Calculated properties

AgCuFeCrO4 in Pmm2 by r2SCAN+U -> volume 11.7 A^3/atom
orthorhombic Au3 Hg1 Nb2 V10 in #47 by r2SCAN -> calculated E_gap 0.00 eV
trigonal H2 Hf1 N4 Ta2 in #164 by r2SCAN -> heat of formation -1.14 eV atom⁻¹
orthorhombic Mn1 O4 Ti1 in #31 by r2SCAN+U -> calculated density 4.68 g/cm³, energy relative to competing phases 9 meV/atom
cubic Co4 Fe1 V3 in #229, (211) slab by r2SCAN+rVV10 -> specific surface energy 3.26 J m-2
hexagonal In2 Mo1 O6 in #193 by r2SCAN -> volume 11.9 A^3/atom
Ru3V2O10 in P42/mnm by r2SCAN+rVV10 -> calculated density 6.21 g/cm³, energy relative to competing phases 20 meV/atom, atomization energy per atom 5.69 eV atom⁻¹, D(E_F) 0.24 per eV per atom
Ca3LaNi2Co2N4 in Cmm2, (001) surface by r2SCAN -> specific surface energy 1.40 J m-2
orthorhombic B3 Y4 in #47 by r2SCAN (remark: the magnetic order is undecided) -> net magnetization 0.01 μ_B/atom
Mg4NiO5 in I4/m by r2SCAN+U -> modulus of rigidity (G) 129.8 GPa, elastic modulus (E) 312 GPa
trigonal Bi1 Cu1 in #147 by optB86b-vdW -> net magnetization 0.00 μ_B/atom
SrPbTc2O6 in R32 by HSE06 -> calculated E_gap 2.68 eV